At the r2SCAN+rVV10 level, C15H9F5N2O3 (space group P-1) shows an energy offset between the first and second valence bands of 0.07 eV.

At the r2SCAN+rVV10 level, FrCuPuTe3 (space group Cmcm) shows a volume per atom of 36 A^3/atom.